gaseous RuH(CO)3⁺, cation of: tricarbonylhydridoruthenium; ωB97M-V//ωB97X-D3(BJ); multiplicity of the electronic ground state 1
gaseous WBr; ωB97M-V//PBE0-D3(BJ); ground-state spin multiplicity (2S+1) 6
gaseous Ir(N2)⁺, cation of: (dinitrogen)iridium; ωB97M-V//ωB97X-D3(BJ); multiplicity of the electronic ground state 3
gaseous Mo(NEtMe)5; ωB97M-V//PBE0-D3(BJ); ground-state spin multiplicity (2S+1) 2
gaseous Ru(OAc)3; ωB97M-V//PBE0-D3(BJ); ground-state spin multiplicity (2S+1) 2
gaseous SbH2⁺, cation of: antimony dihydride; ωB97M-V//ωB97X-D3(BJ); multiplicity of the electronic ground state 1
gaseous WCl2(OH), name: dichloro(hydroxo)tungsten; ωB97M-V//ωB97X-D3(BJ); multiplicity of the electronic ground state 4
gaseous Hf(OMe)2⁻, anion of: dimethoxohafnium; ωB97M-V//ωB97X-D3(BJ); multiplicity of the electronic ground state 2
gaseous B(PH3), name: (phosphine)boron; ωB97M-V//ωB97X-D3(BJ) (remark: a ground state's spin is unsure); multiplicity of the electronic ground state 2
gaseous RuCl4; ωB97M-V//PBE0-D3(BJ) (remark: a ground state's spin is unsure); ground-state spin multiplicity (2S+1) 1
gaseous Ta(NtBu)Br2⁺, cation of: dibromo(tert-butylimido)tantalum; ωB97M-V//ωB97X-D3(BJ); multiplicity of the electronic ground state 1
gaseous Fe(acnac)2, acnac: 4-methylamino-3-penten-2-onato; ωB97M-V//PBE0-D3(BJ); ground-state spin multiplicity (2S+1) 5